ZnInSnS4 [Imma] was studied in r²SCAN, where its ħω_p (intraband, unscreened) equals 2.54 eV, its lowest bare plasma energy over all polarisations equals 2.21 eV, its first (lowest) plasmon energy equals 1.03 eV, its energy width of the transparent range above the plasmon equals 0.49 eV, its solar absorptance at zero transmittance equals 75 % and its visible transmittance T_vis at a film thickness of 10 nm equals 77 %.

Within r²SCAN, K2RbOF [P2_1/m] is found to have an E_hull of 56 meV/atom, a cohesive energy of 3.03 eV per atom and a mass per unit volume of 2.94 g/cm³.

Within r2SCAN+U shifted to the HSE06 gap, BaCo2(PO4)2·H2O [C2] is found to have a static refractive index n(0) of 1.69, an optical dielectric constant of 2.85, an index of refraction n for 589 nm light of 1.70, a birefringence Δn at long wavelengths of 0.019, a birefringence Δn at 589 nm of 0.020 and an Abbe coefficient of 58.

Within r2SCAN+rVV10, C14H12ClNO3S [P-1] is found to have an E(VB) − E(VB−1) of 0.01 eV.